Computed values

Crystal & Symmetry & System & Theory & Workfunction [eV] \\
\hline
rhombohedral Ir6Nb7 & R-3m & (10-11) slab, film thickness 8.9 Å & hybrid DFT (HSE06) & 4.46 \\
Te2Y & - & (100) film, around 11 angstroms thick, outermost tellurium swapped out for selenium & hybrid DFT (HSE06) & 6.00 \\
trigonal C3SiTiW & P3m1 & (11-20) slab, film thickness 9.5 Å & mBEEF & 4.25 \\
Ba6Mg2In & Fmmm & (110) surface, 11.2 Å film & hybrid DFT (HSE06) & 2.44 \\
tetragonal IrLaPRhSn & P4/nmm & (100) slab, film thickness 6.2 Å & HSE12 & 4.01 \\
hexagonal InLaPdPt & P63mc & (10-10) slab, film thickness 4.0 Å & optB86b-vdW & 3.38 \\
monoclinic IrPTe & P21/c & (001) slab, film thickness 6.0 Å & vdW-DF-C09 & 4.67 \\
tetragonal NbPdZn2 & P4/mmm & (110) slab, film thickness 8.1 Å & hybrid DFT (HSE06) & 4.33 \\
tetragonal Cu4Y & I4/mmm & (001) slab, film thickness 4.4 Å & DFT (PBEsol) & 3.38 \\
monoclinic Pt7Rh3 & C2/m & (100) slab, film thickness 20.6 Å & SOGGA & 4.94 \\
orthorhombic Ir5Ta & Cmmm & (010) slab, film thickness 5.8 Å & DFT (r2SCAN) & 5.04 \\
Au3Cu & P63/mmc & (10-11) surface, 10.1 Å film & hybrid DFT (HSE06) & 4.72 \\
orthorhombic CaCu2Ga4Y & Amm2 & (110) slab, film thickness 8.9 Å & hybrid DFT (HSE06) & 3.25 \\
SrRhSn & P4/nmm & (100) surface, 11.2 Å film & DFT (r2SCAN) & 3.09 \\
tetragonal Al2PtYZn & I4mm & (100) slab, film thickness 12.2 Å & DFT (PBEsol) & 4.29 \\
hexagonal NiRu2Sc3Sn3 & P-62m & (10-10) slab, film thickness 12.8 Å & DFT (PBEsol) & 3.98 \\
TmAu2 & I4/mmm & (001) surface, 4.5 Å film & TASK & 3.79 \\
BaCa2Mg & - & (110) film, thickness ≈ 12 Å, indices referred to the ordered cell, Li substituted for the outermost Ca & hybrid DFT (HSE06) & 2.61 \\
NbW & - & (010) film, ~11 Å thick ({100} of the parent cubic lattice) & hybrid DFT (HSE06) & 3.77 \\
tetragonal BaIr2Sn2 & I4/mmm & (101) slab, film thickness 8.3 Å & TM & 3.61 \\
PdAu4Al & Amm2 & (010) surface, 4.0 Å film & HISS+SOC & 4.90 \\
YRu2GeSi & I4mm & (100) surface, 8.3 Å film & hybrid DFT (HSE06) & 4.44 \\
orthorhombic Al2O5V & Cmcm & (010) slab, film thickness 9.3 Å & r²SCAN+D3(BJ)-ATM & 5.06 \\
Au2MgMn & - & (110) film, around 9 angstroms thick, outermost magnesium swapped out for zinc & DFT (PBEsol) & 4.56 \\